Calculated properties

Ag2Sn3Se4 (space group C2/m, #12) / HSE06 hybrid DFT / calculated minimum vertical gap between the valence and conduction bands: 0.55 eV / calculated energy gap including spin-orbit interaction: 0.49 eV / calculated min. direct gap (incl. SOC): 0.52 eV